Simulation summary

At the DFT-PBEsol level, Ru5NiGe3Si3 (Imm2) shows a calculated density of 9.358 g/cm³, a ⟨d$_{NN}$⟩ of 2.530 Å, a lattice constant a of 4.178 Å, a cell length b of 12.53 Å, a cell parameter along the c axis of 5.871 Å and a first-shell ⟨d⟩ at the Ru site of 2.649 Å.
According to DFT-PBEsol, TiTaO$_{4}$ (titanium tantalum oxide) (Cmmm) has a calculated density of 7.299 g/cm³, a ⟨d$_{NN}$⟩ of 1.996 Å, a lattice constant a of 6.619 Å, a cell length b of 6.749 Å, a cell parameter along the c axis of 2.982 Å and an avg. NN distance at the Ta site (6 neighbors) of 2.013 Å.
At the DFT-PBE level, WZr$_{2}$SnS$_{8}$ (tungsten zirconium tin sulfide) (C2/m) shows a calculated density of 4.343 g/cm³, a ⟨d$_{NN}$⟩ of 2.488 Å, a lattice constant a of 12.17 Å, a cell length b of 7.344 Å, a cell parameter along the c axis of 7.496 Å and a lattice angle β of the conventional cell of 122.2 degrees.
At the DFT-PBEsol level, HfVN$_{2}$ (hafnium vanadium nitride) (P4/mmm) (spins alternating (001) planes) shows a calculated density of 10.52 g/cm³ and a ⟨d$_{NN}$⟩ of 2.163 Å.